First-principles data

bare Pt(111), one impact of a neutral 4 eV Xe atom, incident at 45° from the normal, on a line that passes 1.61 Å from Pt at the top and 0.84 Å from Pt at the top, slab at 0 K, at the moment of the greatest force on the projectile
functional: r²SCAN molecular dynamics
remark: one trajectory, not a mean
force on the projectile: 7.0 eV/Å
distance from the projectile to the nearest Pt atom: 2.28 Å
depth of the projectile (below the host's highest atom, negative above it): -2.23 Å
kinetic energy of the projectile: 2.43 eV

(111) face of silicon with one chlorine atom bonded to each outermost atom, one impact of a neutral 25 eV Ar atom, incident along the normal, aimed at a point 0.1 Å from the highest Si atom, on a line that passes 0.10 Å from Cl 2.1 Å above the top and 0.10 Å from Si at the top, slab at 0 K, at the moment of the greatest force on the projectile
functional: r²SCAN molecular dynamics
remark: one trajectory, not a mean
force on the projectile: 37.4 eV/Å
distance from the projectile to the nearest Cl atom: 1.58 Å
depth of the projectile (below the host's highest atom, negative above it): -3.43 Å
kinetic energy of the projectile: 6.87 eV